Computed values

cristobalite-like germanium(IV) selenide in I-42d, no. 122 by DD-RSH-CAM with spin-orbit coupling => computed E_g 2.67 eV; vs experimental value: GeSe2 (amorphous): optical gap = 2.25 eV
Ni2Ga2Si in P-3m1, gap: HSE06, wavelength: 193, period: 100, width: 30, height: 150 by Meep, on r²SCAN => wire-grid polarizer extinction ratio at 193 nm 20.4 dB, transmission of the wire grid at 193 nm 32 %
Hg2ZnS3 in Cc by hybrid DFT (HSE06) => heat of formation -0.48 eV/atom
Cu5 K2 Te5 in Cmcm, no. 63 by Meep, on r²SCAN+rVV10 => wire-grid polarizer extinction ratio at 248 nm 33.7 dB, transmission of the wire grid at 248 nm 44 %
S1 Sc4 Se3 in Cmmm, no. 65 by r²SCAN, Reuss's bound at 300 K => bulk modulus (Reuss bound) at room temperature calculated with r²SCAN 86.0 GPa
Pd8InBi2 in Immm by the bands' velocities (r²SCAN, with PBEsol's spin-orbit correction) => plasma frequency (r2SCAN, with any SOC correction) 3.92 eV
Ca1 Li8 Zn4 in I4/mmm, no. 139 by DFT (r2SCAN) => volume per atom 17.9 Å³ per atom
Al1 Ga2 In1 O6 in P-1, no. 2 by DFT (r2SCAN) => volume per atom 11.0 Å³ per atom
Al1 Sb2 Te1 in P4/mmm, no. 123, (211) facet by r²SCAN+rVV10 => E_surf 0.43 J/m²
Ni7 Sc4 Si6 in Im-3m, no. 229 by DFT (r2SCAN) => volume per atom 13.6 Å³ per atom
matlockite-type barium chlorofluoride in P4/nmm, no. 129 by DFT (r2SCAN) => phononic thermal conductivity κ_ph parallel to the crystallographic a axis at room temperature from the BTE at the r2SCAN level 3.34 W/m-K, κ_lat,b (300 K, BTE, r2SCAN) 3.34 W/m-K, lattice contribution to the c-axis thermal conductivity at room temperature from Boltzmann transport theory at the r2SCAN level 2.18 W/m-K, mean free path above which phonons carry half of the heat at room temperature (Boltzmann transport, r²SCAN) 14.2 nm, average lattice thermal conductivity κ_L at room temperature without isotope scattering (Boltzmann transport equation, r2SCAN) 2.97 W/m-K, r2SCAN BTE 4ph share of heat-carrying phonon scattering at room temperature 8.2 %
brownmillerite-type C2A by G0W0@r²SCAN => computed lowest direct energy gap at the G0W0 level including spin–orbit interaction 6.40 eV, computed difference between the direct and fundamental band gaps (G0W0+SOC) 0.00 eV
SbP2O7 in P21/c by r²SCAN, of the electrons alone, at long wavelengths => birefringence Δn 0.029, refractive index n 1.719
Co3 Li4 O16 Sb5 in Cm, no. 8 by r²SCAN+U+rVV10 => volume per atom 11.9 Å³ per atom
In7 Y1 in Fm-3m, no. 225 by DFT (r2SCAN) => r2SCAN Fermi-surface spread of the superconducting gap Δ_k, including any spin-orbit correction 23 %, intrinsic London penetration depth from r²SCAN, with any correction for spin-orbit coupling 42 nm, clean-limit coherence length (r2SCAN, with any SOC correction) 218 nm, λ⟨ω²⟩ 64.7 meV², α²F-weighted log-average phonon energy from r2SCAN, including any correction for SOC 6.3 meV
Al3 Cl12 Ho1 in P3_112, no. 151 by a fit to the RPA's screening (on r²SCAN's bands) => range-separation parameter μ 1.21 Å⁻¹
O1 Se4 Zn5 in I-4m2, no. 119 by hybrid DFT (HSE06) => computed E_g 2.02 eV
MnZrO3 in R3c by r²SCAN+U => rigidity modulus 75 GPa, Young's modulus (Y) 197 GPa
B1 S1 Se2 Tl3 in P2_1/m, no. 11, (021) facet by r²SCAN+rVV10 => E_surf 0.31 J/m²
As1 Au1 Sb1 in P2_13, no. 198 by r²SCAN+rVV10 => calculated density 9.69 g/cc, formation energy with respect to competing phases 15 meV/atom, E_coh 3.25 eV/atom, electronic density of states at the Fermi level N(E_F) 0.44 per eV per atom
As1 Sc4 Te3 in Cmmm, no. 65, (201) facet by r²SCAN+rVV10 => E_surf 0.59 J/m²
Ge5 Ni3 Sr2 in Ibam, no. 72, (321) facet, non-spin-polarized by DFT (r2SCAN) => E_surf 0.97 J/m²
Ag1 B1 Se2 in I-42d, no. 122 by evGW0 => computed E_g 2.91 eV
Mg1 N4 Zr3 in I4/mmm, no. 139 by DFT (r2SCAN) => rigidity modulus 173 GPa, Young's modulus (Y) 419 GPa
Cd1 Mg1 Te2 in P-4m2, no. 115, ion: Mg, by: vacancy, directions: 1 by a learned potential (on structures that it relaxed and DFT didn't) => ML-potential V_Mg hopping barrier E_mig for the easiest percolating pathway 1.00 eV
Ti3VS6 in R-3 by DFT (r2SCAN) => magnetic moment 0.00 Bohr magnetons per atom
Co1 Hf4 N2 in Cmcm, no. 63 by DFT (r2SCAN) => computed E_g 0.00 eV
Bi6 O12 Sn1 in R-3, no. 148, (0001) facet by DFT (r2SCAN) => E_surf 0.41 J/m²
α-La2W2O9 by r²SCANh => static ε_r 23.6
Ir1 Ti1 Zr1 in I4mm, no. 107, spin-orbit: if heavy by the bands' velocities (r²SCAN, with PBEsol's spin-orbit correction) => plasma frequency (r2SCAN, with any SOC correction) 3.87 eV
As16 S17 in P1, no. 1 by hybrid DFT (HSE06) => computed smallest direct gap 2.32 eV
In4 Mg1 Ni1 in P4/mmm, no. 123 by r²SCAN+rVV10 => computed E_g 0.00 eV